hexagonal Ga1 K1 O4 Si1 [P63]; DFT-PBEsol; cell volume per atom 14.8 Å^3/atom
rhombohedral Fe1 La2 O6 Sc1 [R-3]; DFT-PBE (remark: doubtful); largest atomic spin magnetic moment 0.933 μB
Ag2Mg2CS [P4mm]; WC; formation energy 0.12 eV atom⁻¹
orthorhombic ordered Si0.5Ge0.25Sn0.25 [Pmm2], +3% biaxial strain in the (001) plane; GFN1-xTB (tight binding); strain-induced change in total energy 12.11 meV per atom; avg. in-plane stress (+ = tension) 2.541 GPa
orthorhombic Ge6 Pb1 Si1 [Amm2], +0.8% uniaxial strain along [010]; DFT-PBE; strain-induced change in total energy 0.390 meV per atom; axial stress under uniaxial loading (tensile positive) 0.661 GPa
monoclinic ordered In0.75Al0.25N [Cm]; DFT-PBEsol; cell volume per atom 14.1 Å^3/atom
TiCrSe2 [P-3m1]; DFT-PBEsol; net magnetic moment μ 0.97 Bohr magnetons per atom
PdPtTe2 [Pmmm], +3% uniaxial strain along [001]; DFT-PBEsol; cell volume per atom 26.4 Å^3/atom
In4Ga4P5As3 [Cm]; PET-OMat-S (machine-learned potential); cell volume per atom 24.7 Å^3/atom
TiVO4 [Cmmm]; DFT (r2SCAN) (remark: doubtful: it includes the strain energy of another functional's geometry); formation energy -2.98 eV atom⁻¹
monoclinic Mo3 Nb1 S6 Se2 [Pm]; PBE+D3(BJ); density 5.572 g/cm³; average nearest-neighbor distance 2.430 Å; unit cell dimension a 5.578 Å; unit-cell edge length b 3.221 Å; c-axis length 12.13 Å; conventional unit-cell parameter β 90.11 °
cubic Al1 La1 O6 Pb1 Zr1 [F-43m], on the lattice of LaPbAlTiO6; HSE03; calculated minimum direct energy gap 4.463 eV
tetragonal Ag1 Cu1 Ti2 [P4mm], +3.38% shear strain between [001] and [100]; DFT (r2SCAN); calculated bandgap 0.00 eV
trigonal Al3 As1 N1 P1 [P3m1], -0.8% biaxial strain in the (0001) plane; DFT-PBE; cell volume per atom 17.8 Å^3/atom
AuAgO [F-43m]; DFT-PBE; cell volume per atom 16.4 Å^3/atom
TaInSe2 [P-6m2]; PW91; average DOS within approximately ±0.2 eV of the Fermi level 0.458 states/eV per atom; mean Fermi velocity ⟨v_F⟩ 4.436 10⁵ m/s
cubic perovskite PbZrO3; PBE+U; calculated minimum direct energy gap 2.438 eV
rhombohedral Co1 Te2 Zn1 [R3m], -3% uniaxial strain along [1-100]; DFT-PBEsol; cell volume per atom 24.8 Å^3/atom
trigonal Cr2 P4 Pd1 Ru1 [P-3m1]; MACE-MPA-0 (machine-learned potential); minimum optical phonon frequency ω_min at the Γ point (imaginary modes negative) 62.23 1/cm
tetragonal Cu2 S4 Zn1 Zr1 [I-42m], -2.25% uniaxial strain along [001]; DFT-PBEsol; strain-induced change in total energy 1.216 meV per atom; axial stress under uniaxial loading (tensile positive) -0.842 GPa
LiAuSb [P-43m]; DFT-PBEsol; average DOS within approximately ±0.4 eV of the Fermi level 0.422 states/eV per atom
trigonal Cl1 P1 Zn2 [P3m1]; r²SCAN+D3(BJ); cell volume per atom 21.9 Å^3/atom
Ga2AlPAs2 [P3m1]; DFT-PBEsol; minimum optical phonon frequency ω_min at the Γ point (imaginary modes negative) 56.78 1/cm
orthorhombic Al3 As2 Ga1 Sb2 [Fmm2], +1.6% biaxial strain in the (001) plane; DFT-PBE; hole effective mass (harmonic mean over directions) 0.116 mₑ; strain-induced change in total energy 3.679 meV per atom; avg. in-plane stress (+ = tension) 1.372 GPa
HfO2 [P42/nmc], -3.6% biaxial strain in the (001) plane, other dimensions held; DFT-PBEsol; static ε_r 26.8 [measured: unstrained HfO2 (phase not stated): static permittivity 25 (298 K)]
trigonal Cd5 Hg1 Te6 [P3m1]; MACE-MPA-0 (machine-learned potential) (remark: without LO-TO splitting); top zone-centre optical mode 145 1/cm
rhombohedral Hg1 Mn1 S1 Se1 [R3m], on the lattice of CdMnSSe; PBE+rVV10L; net magnetic moment μ 0.00 Bohr magnetons per atom
monoclinic Hf1 O5 Ti2 [Cm], +1.2% biaxial strain in the (001) plane; DFT-PBEsol; cell volume per atom 11.7 Å^3/atom
monoclinic N2 Sc1 Y1 [C2/m]; DFT-PBEsol; unit cell dimension a 10.95 Å; unit-cell edge length b 3.305 Å; c-axis length 5.740 Å; density 5.256 g/cm³; average nearest-neighbor distance 2.285 Å; conventional unit-cell parameter β 100.1 °
trigonal Mo2 S3 Se5 W2 [P3m1]; DFT (LDA) (remark: doubtful: it includes the strain energy of another functional's geometry); formation energy -0.81 eV atom⁻¹
tetragonal perovskite PbTiO3, +0.5% biaxial strain in the (001) plane; DFT-PBE; strain-induced change in total energy 0.360 meV per atom; avg. in-plane stress (+ = tension) 0.759 GPa
GeGa2Te4 [R-3m]; DFT (LDA); formation energy -0.06 eV atom⁻¹